* Cu, uniaxially strained by +2% along [001]: HISS density of states within about 0.2 eV of the Fermi level 0.209 states/eV per atom, mean Fermi velocity 15.55 10⁵ m/s
* rock salt ScP (Fm-3m): MS2 density of states within about 0.2 eV of the Fermi level 0.102 states/eV per atom
* CuNiZn<sub>2</sub> (P4/mmm): HSE06 density of states within about 0.2 eV of the Fermi level 0.319 states/eV per atom, mean Fermi velocity 8.318 10⁵ m/s
* MgHg<sub>2</sub>O<sub>3</sub> (Immm): PBEsol density of states within about 0.2 eV of the Fermi level 0.191 states/eV per atom, shear modulus (Hill average) 14.18 GPa, Young's modulus (Hill average) 40.74 GPa, Poisson's ratio (Hill average) 0.436, longitudinal speed of sound in a polycrystal 3.511 km/s, transverse speed of sound in a polycrystal 1.179 km/s
* LaNiCuSi (P-6m2): HSE06 density of states within about 0.2 eV of the Fermi level 0.554 states/eV per atom
* SnSbTe<sub>3</sub> (P2<sub>1</sub>/m), cell parameters taken from GeSbTe<sub>3</sub>: r²SCAN+rVV10 (remark: doubtful) density of states within about 0.2 eV of the Fermi level 0.404 states/eV per atom
* CaRh<sub>2</sub>O<sub>6</sub> (P-31m): PBEsol density of states within about 0.2 eV of the Fermi level 0.817 states/eV per atom, spin polarisation near the Fermi level 38.83 %, shear modulus (Hill average) 42.33 GPa, Young's modulus (Hill average) 111.4 GPa, elastic constant C11 223.4 GPa, elastic constant C12 128.3 GPa
* Mg3Co2Cu (Cmmm): r²SCAN+rVV10 density of states within about 0.2 eV of the Fermi level 0.418 states/eV per atom
* Ce<sub>2</sub>O<sub>2</sub>Se (P-3m1): PBEsol density of states within about 0.2 eV of the Fermi level 2.217 states/eV per atom, spin polarisation near the Fermi level 88.73 %, largest spin moment on one atom 0.858 μB
* TiRhNi<sub>2</sub> (I4/mmm), cell parameters taken from TiRhCu<sub>2</sub>: LDA density of states within about 0.2 eV of the Fermi level 1.251 states/eV per atom, mean Fermi velocity 1.812 10⁵ m/s, spin polarisation near the Fermi level -19.32 %, largest spin moment on one atom 0.312 μB
* HfZr<sub>2</sub>Cu (P4/mmm): HSE06 density of states within about 0.2 eV of the Fermi level 0.577 states/eV per atom, mean Fermi velocity 3.186 10⁵ m/s, shear modulus (Hill average) 54.99 GPa, Young's modulus (Hill average) 140.6 GPa, elastic constant C11 185.3 GPa, elastic constant C12 55.34 GPa
* Ti2Te (P63/mmc): HSE06 density of states within about 0.2 eV of the Fermi level 0.483 states/eV per atom
* Lu6AlGaN2 (Fm-3m), on the lattice of Sc6AlGaN2: rMS-RPBEl density of states within about 0.2 eV of the Fermi level 0.314 states/eV per atom
* Lu<sub>2</sub>TeS (R3m): LDA (remark: doubtful: the average over energy may be far from the value at the Fermi level itself, and can even change the other way) density of states within about 0.2 eV of the Fermi level 0.162 states/eV per atom
* Pd2AgZn (Fm-3m), at 4 GPa: MS2 density of states within about 0.2 eV of the Fermi level 0.172 states/eV per atom, mean Fermi velocity 10.12 10⁵ m/s
* TaWS<sub>3</sub>Te (P3m1), uniaxially strained by +2% along [1-100]: TASK density of states within about 0.2 eV of the Fermi level 0.400 states/eV per atom
* TiCu<sub>2</sub>Al<sub>3</sub> (P4/mmm): PBEsol density of states within about 0.2 eV of the Fermi level 0.391 states/eV per atom, shear modulus (Hill average) 66.85 GPa, Young's modulus (Hill average) 170.8 GPa, elastic constant C11 200.3 GPa, elastic constant C12 80.65 GPa, elastic constant C13 108.0 GPa
* IrPdCuGa (F-43m), +2% biaxial strain in the (001) plane: SOGGA density of states within about 0.2 eV of the Fermi level 0.347 states/eV per atom, mean Fermi velocity 5.771 10⁵ m/s, energy relative to the unstrained cell 6.264 meV/atom, mean in-plane stress, positive in tension 4.120 GPa
* RuRh<sub>2</sub>Ag (P4/mmm): LDA density of states within about 0.2 eV of the Fermi level 0.912 states/eV per atom, mean Fermi velocity 4.571 10⁵ m/s
* Sn2Cu (C2/c): PBEsol density of states within about 0.2 eV of the Fermi level 0.426 states/eV per atom, Drude plasma energy (mean over directions) 7.256 eV, resistivity times mean free path, ρλ (mean over directions) 10.20 10⁻¹⁶ Ω m²
* Mo<sub>2</sub>CrMn<sub>3</sub> (R-3m), (0001) biaxial strain, ε = -0.5%: r²SCAN+rVV10 density of states within about 0.2 eV of the Fermi level 1.361 states/eV per atom, energy relative to the unstrained cell 0.779 meV/atom, mean in-plane stress, positive in tension -2.364 GPa
* CoFeSb (P4/nmm): HISS density of states within about 0.2 eV of the Fermi level 0.282 states/eV per atom, spin polarisation near the Fermi level -11.44 %, largest spin moment on one atom 3.246 μB
* Hf<sub>2</sub>Cr<sub>3</sub>Mn (R-3m): r²SCAN+rVV10 density of states within about 0.2 eV of the Fermi level 0.575 states/eV per atom
* rock salt ZrN (Fm-3m), uniaxially strained by -2.4% along [001]: HSEsol density of states within about 0.2 eV of the Fermi level 0.262 states/eV per atom, mean Fermi velocity 12.41 10⁵ m/s, energy relative to the unstrained cell 14.23 meV/atom, uniaxial stress, positive in tension -16.49 GPa